DFT results

| Compound | Case | Functional | Remark | Result |
|---|---|---|---|---|
| amorphous InGaZnO4 | In atom (with a share of the trapped electrons; neighbours O at 2.06, 2.15 and 2.16 Å; nearest metal In at 2.87 Å; 3.64 Å from the defect) at an O vacancy holding one H (charge -1; as H on metal; the missing O was bonded to 2 In and 1 Zn; nearest metals In at 2.0 Å, In at 2.1 Å, Zn at 2.4 Å, Ga at 2.8 Å and Ga at 2.9 Å) | HSE06 ΔSCF on r2SCAN geometries | not checked against measurements; a learned potential made the glass; metals trap two of the electrons, and in HSE06 such forms are almost never as stable as charge +1; without the cell's charged background, about 0.2 eV higher per unit of positive charge | In 3d core-level shift (CLS) from the mean In binding energy in the pristine film -0.56 eV |
| amorphous In-Ga-Zn oxide (In:Ga:Zn = 3:2:1) | In atom (with a share of the trapped electrons; neighbours O at 2.21, 2.24, 2.27, 2.37, 2.39 and 2.41 Å; nearest metal In at 2.86 Å; 3.55 Å from the defect) at an O vacancy holding one H (charge -1; as H on metal; the missing O was bonded to 2 In and 1 Zn; nearest metals In at 2.0 Å, Zn at 2.3 Å, In at 2.5 Å, Ga at 2.8 Å and Ga at 3.4 Å) | r2SCAN ΔSCF | not checked against measurements; a learned potential made the glass; it may ionize in a larger cell; metals trap two of the electrons, and in HSE06 such forms are almost never as stable as charge +1; without the cell's charged background, about 0.2 eV higher per unit of positive charge | In 3d core-level shift (CLS) from the mean In binding energy in the pristine film -0.07 eV |
| In2O3 (amorphous) | In atom (neighbours O at 2.08, 2.09, 2.14, 2.18 and 2.20 Å; nearest metal In at 3.16 Å; 2.32 Å from the defect) at an O vacancy (charge +2; the missing O was bonded to 4 In; nearest metals In at 2.3 Å, In at 2.5 Å, In at 2.5 Å, In at 2.6 Å and In at 3.1 Å) | HSE06 ΔSCF on r2SCAN geometries | not checked against measurements; a learned potential made the glass; without the cell's charged background, about 0.2 eV higher per unit of positive charge | In 3d core-level shift (CLS) from the mean In binding energy in the pristine film 0.26 eV |
| In-Ga-O in the amorphous phase (In:Ga at. ratio 3:1) | In atom (neighbours O at 2.13, 2.14, 2.16 and 2.18 Å; H at 1.77 Å; nearest metal In at 3.18 Å; 1.77 Å from the defect) at interstitial H (charge -1; as H on metal; nearest metals In at 1.8 Å, In at 2.0 Å, Ga at 3.3 Å, Ga at 3.4 Å and Ga at 3.5 Å) | LAK ΔSCF on r2SCAN geometries | not checked against measurements; a learned potential made the glass; usually not the lowest form at this charge; includes a lasting rearrangement of the glass; without the cell's charged background, about 0.2 eV higher per unit of positive charge | In 3d core-level shift (CLS) from the mean In binding energy in the pristine film -0.11 eV |
| a-InGaZnO (In:Ga:Zn = 2:1:1) | random atom, defects: none | r2SCAN ΔSCF | not checked against measurements; a learned potential made the glass | In 3d ⟨ΔEb⟩ over 14 sites (zero at the mean In binding energy of the film without defects) 0.01 eV; In 3d chemical shift with respect to the average In 3d binding energy in the defect-free film, lowest of 14 sites -0.36 eV; highest of 14 site-resolved indium 3d binding-energy shifts, with the indium mean in the defect-free film taken as zero 0.73 eV; 1σ width of the In 3d core-level shift (CLS) distribution for 14 sites 0.29 eV; In 3d core-level shift (CLS) averaged over the 6 sites with 5 O as bonded neighbours and referenced to the mean In binding energy in the defect-free film 0.11 eV; In 3d core-level shift (CLS) averaged over the 8 sites with 6 O as bonded neighbours and referenced to the mean In binding energy in the defect-free film -0.07 eV |
| amorphous In-Ga-Zn oxide (In:Ga:Zn = 4:1:1) | In atom (neighbours O at 2.09, 2.10, 2.12, 2.16 and 2.22 Å; nearest metal Zn at 3.12 Å; 2.29 Å from the defect) at an O vacancy (charge +2; the missing O was bonded to 4 In; nearest metals In at 2.3 Å, In at 2.3 Å, In at 2.5 Å, In at 2.6 Å and Ga at 3.7 Å) | r2SCAN ΔSCF | not checked against measurements; a learned potential made the glass; without the cell's charged background, about 0.2 eV higher per unit of positive charge | In 3d core-level shift (CLS) from the mean In binding energy in the pristine film 0.43 eV |
| amorphous In-Ga-Zn oxide (In:Ga:Zn = 3:1:1) | In atom (with a share of the trapped electrons; neighbours O at 2.16, 2.17, 2.23 and 2.28 Å; nearest metal In at 2.88 Å; 1.66 Å from the defect) at an O vacancy (charge 0; the missing O was bonded to 3 In; nearest metals In at 1.7 Å, In at 1.8 Å, In at 2.2 Å, In at 3.2 Å and Ga at 3.6 Å) | LAK ΔSCF on r2SCAN geometries | not checked against measurements; a learned potential made the glass | In 3d core-level shift (CLS) from the mean In binding energy in the pristine film -0.32 eV |
| a-InGaZnO (In:Ga:Zn = 10:1:1) | In atom (neighbours O at 2.12, 2.14, 2.16, 2.18 and 2.63 Å; H at 1.92 Å; nearest metal Ga at 3.11 Å; 1.92 Å from the defect) at interstitial H (charge -1; as H on metal; nearest metals In at 1.9 Å, In at 2.0 Å, Ga at 2.8 Å, Ga at 3.0 Å and In at 3.1 Å) | LAK ΔSCF on r2SCAN geometries | not checked against measurements; a learned potential made the glass; usually not the lowest form at this charge; without the cell's charged background, about 0.2 eV higher per unit of positive charge | In 3d core-level shift (CLS) from the mean In binding energy in the pristine film 0.08 eV |